Computed values

Q: What does r2SCAN+rVV10 give for a neutral B atom on In's site in H-terminated InP(001)-(2×2) (one hydrogen bonded to each dimer, in-plane cell area 1.39 nm²)?
A: The average bond distance ⟨r⟩ to the surrounding host atoms for B in the second atomic plane is 2.07 Å, the average boron–host bond distance in the fourth atomic layer is 2.05 Å, the d$_{avg}$ of the B–host bonds with B in atomic layer 6 is 2.08 Å, the mean length of the B atom's bonds to the host (in the eighth atomic layer) is 2.07 Å and the mean length of the B atom's bonds to the host (in the tenth atomic layer) is 2.08 Å.